DFT results

[r2SCAN + Boltzmann transport] fcc Rh(111) with 4.0 × 10¹⁴ O atoms/cm², randomly deposited and annealed, mean of 2 samples, 100 Å² surface cell (remark: this method missed its lab check): diffuse scattering fraction 1 - p (0 for specular scattering) = 0.894, thickness-normalized surface resistivity contribution, Δρ·t per surface, thick film = 4.64 μΩ cm nm
[PBEsol + Boltzmann transport] Al-terminated θ-CuAl2(110) with one adsorbed O atom per cell, cut with its top layer 1.35 Å above the next (Al) layer, termination variant 1, 163 Å² surface cell (remark: the same calculation in r2SCAN missed its lab check on pure metals): diffuse scattering fraction 1 - p (0 for specular scattering) = 0.536, resistivity increase due to surface scattering times film thickness, per surface, for thick films, averaged over the direction of current flow = 6.69 μΩ cm nm, surface-scattering contribution to the resistivity–thickness product per surface, thick-film limit, current along [001] = 5.26 μΩ cm nm, surface-scattering contribution to the resistivity–thickness product per surface, thick-film limit, current along [1-10] = 8.14 μΩ cm nm, diffuse surface scattering cross section per defect = 25.9 Å², increase in ρt over the clean surface, normalized to 1 defect per nm² = 3.24 μΩ cm nm
[LAK + Boltzmann transport] pristine Si-terminated (101) surface of C11b MoSi2, cut with its top layer 0.99 Å above the next (Mo) layer, primitive surface cell (remark: the same calculation in r2SCAN missed its lab check on pure metals): diffuse scattering fraction 1 - p (0 for specular scattering) = 0.561, resistivity increase due to surface scattering times film thickness, per surface, for thick films, averaged over the direction of current flow = 71.35 μΩ cm nm, surface-scattering contribution to the resistivity–thickness product per surface, thick-film limit, current along [010] = 3.49 μΩ cm nm, surface-scattering contribution to the resistivity–thickness product per surface, thick-film limit, current along [10-1] = 136.28 μΩ cm nm, non-specularity 1 − p of electron scattering, unrelaxed geometry (0 if specular) = 0.562, Δρ·d per surface, thick-film limit, p = 0 = 127.16 μΩ cm nm
[PBEsol + Boltzmann transport] O-adsorbed hcp Ru(10-11) surface with one O adatom per surface cell, cut with its top layer 0.34 Å above the next, 105 Å² surface cell (remark: the same calculation in r2SCAN missed its lab check): diffuse scattering fraction 1 - p (0 for specular scattering) = 0.661, resistivity increase due to surface scattering times film thickness, per surface, for thick films, averaged over the direction of current flow = 5.98 μΩ cm nm, surface-scattering contribution to the resistivity–thickness product per surface, thick-film limit, current along [1-210] = 5.73 μΩ cm nm, surface-scattering contribution to the resistivity–thickness product per surface, thick-film limit, current along [10-1-2] = 6.24 μΩ cm nm, diffuse surface scattering cross section per defect = 14.9 Å², increase in ρt over the clean surface, normalized to 1 defect per nm² = 1.35 μΩ cm nm
[LAK + Boltzmann transport] CsCl-type IrAl(110) with 7.9 N atoms per nm², deposited at random and annealed, mean of 2 samples, 101 Å² surface cell (remark: the same calculation in r2SCAN missed its lab check on pure metals; a wider cell would probably scatter more): diffuse scattering fraction 1 - p (0 for specular scattering) = 0.523, resistivity increase due to surface scattering times film thickness, per surface, for thick films, averaged over the direction of current flow = 25.54 μΩ cm nm, surface-scattering contribution to the resistivity–thickness product per surface, thick-film limit, current along [001] = 17.19 μΩ cm nm, surface-scattering contribution to the resistivity–thickness product per surface, thick-film limit, current along [1-10] = 34.16 μΩ cm nm
[LAK + Boltzmann transport] single H adsorbate per surface cell on the (110) surface of CsCl-type NiAl, 93 Å² surface cell (remark: the same calculation in r2SCAN missed its lab check on pure metals): diffuse scattering fraction 1 - p (0 for specular scattering) = 0.333, resistivity increase due to surface scattering times film thickness, per surface, for thick films, averaged over the direction of current flow = 4.63 μΩ cm nm, surface-scattering contribution to the resistivity–thickness product per surface, thick-film limit, current along [001] = 3.70 μΩ cm nm, surface-scattering contribution to the resistivity–thickness product per surface, thick-film limit, current along [1-10] = 5.56 μΩ cm nm, diffuse surface scattering cross section per defect = 9.9 Å², increase in ρt over the clean surface, normalized to 1 defect per nm² = 1.38 μΩ cm nm
[LAK + Boltzmann transport] flat, uncovered fcc-Ir(332) surface without adsorbates, primitive surface cell (remark: the same calculation in r2SCAN missed its lab check): diffuse scattering fraction 1 - p (0 for specular scattering) = 0.794, resistivity increase due to surface scattering times film thickness, per surface, for thick films, averaged over the direction of current flow = 4.93 μΩ cm nm, surface-scattering contribution to the resistivity–thickness product per surface, thick-film limit, current along [1-10] = 3.62 μΩ cm nm, surface-scattering contribution to the resistivity–thickness product per surface, thick-film limit, current along [11-3] = 6.23 μΩ cm nm, non-specularity 1 − p of electron scattering, unrelaxed geometry (0 if specular) = 0.765, Δρ·d per surface, thick-film limit, p = 0 = 6.21 μΩ cm nm
[LAK + Boltzmann transport] fluorite CoSi2(211) with a flat, clean surface, primitive surface cell (remark: the same calculation in r2SCAN missed its lab check on pure metals): diffuse scattering fraction 1 - p (0 for specular scattering) = 0.461, resistivity increase due to surface scattering times film thickness, per surface, for thick films, averaged over the direction of current flow = 8.37 μΩ cm nm, surface-scattering contribution to the resistivity–thickness product per surface, thick-film limit, current along [01-1] = 5.39 μΩ cm nm, surface-scattering contribution to the resistivity–thickness product per surface, thick-film limit, current along [1-1-1] = 11.32 μΩ cm nm, non-specularity 1 − p of electron scattering, unrelaxed geometry (0 if specular) = 0.507, Δρ·d per surface, thick-film limit, p = 0 = 18.16 μΩ cm nm
[r2SCAN + Boltzmann transport] bcc Mo(100) roughened by a half-monolayer strip of its own atoms between two straight steps, steps about 12.6 Å apart, 79 Å² surface cell (remark: this method missed its lab check; the bare face reconstructs in a wider cell): diffuse scattering fraction 1 - p (0 for specular scattering) = 0.790, resistivity increase due to surface scattering times film thickness, per surface, for thick films, averaged over the direction of current flow = 10.10 μΩ cm nm, Δρ∥·t per surface in the large-thickness limit (current parallel to the steps, along [001]) = 9.83 μΩ cm nm, excess resistivity–thickness product per surface in the thick-film limit, with current along [010] normal to the step edges = 10.37 μΩ cm nm
[PBEsol+SOC + Boltzmann transport] silicon adsorption system on bcc tungsten (110) with one adsorbed atom per cell, 114 Å² surface cell (remark: the same calculation in r2SCAN missed its lab check): diffuse scattering fraction 1 - p (0 for specular scattering) = 0.351, resistivity increase due to surface scattering times film thickness, per surface, for thick films, averaged over the direction of current flow = 5.53 μΩ cm nm, surface-scattering contribution to the resistivity–thickness product per surface, thick-film limit, current along [001] = 6.77 μΩ cm nm, surface-scattering contribution to the resistivity–thickness product per surface, thick-film limit, current along [1-10] = 4.28 μΩ cm nm, diffuse surface scattering cross section per defect = 32.2 Å², increase in ρt over the clean surface, normalized to 1 defect per nm² = 5.08 μΩ cm nm
[r2SCAN + Boltzmann transport] Si-terminated MnP-type RhSi(001) with a flat, clean surface, cut with its top layer 0.93 Å above the next (Rh) layer, primitive surface cell (remark: this method missed its lab check on pure metals): diffuse scattering fraction 1 - p (0 for specular scattering) = 0.241, resistivity increase due to surface scattering times film thickness, per surface, for thick films, averaged over the direction of current flow = 33.83 μΩ cm nm, surface-scattering contribution to the resistivity–thickness product per surface, thick-film limit, current along [010] = 3.96 μΩ cm nm, surface-scattering contribution to the resistivity–thickness product per surface, thick-film limit, current along [100] = 63.73 μΩ cm nm, non-specularity 1 − p of electron scattering, unrelaxed geometry (0 if specular) = 0.330, Δρ·d per surface, thick-film limit, p = 0 = 140.52 μΩ cm nm
[LAK + Boltzmann transport] CsCl-type RhAl(110) surface with a 0.25 ML homoepitaxial adlayer of randomly occupied lattice sites, mean of 2 samples, 100 Å² surface cell (remark: the same calculation in r2SCAN missed its lab check on pure metals; a wider cell would probably scatter more): diffuse scattering fraction 1 - p (0 for specular scattering) = 0.447, resistivity increase due to surface scattering times film thickness, per surface, for thick films, averaged over the direction of current flow = 13.11 μΩ cm nm, surface-scattering contribution to the resistivity–thickness product per surface, thick-film limit, current along [001] = 16.29 μΩ cm nm, surface-scattering contribution to the resistivity–thickness product per surface, thick-film limit, current along [1-10] = 10.00 μΩ cm nm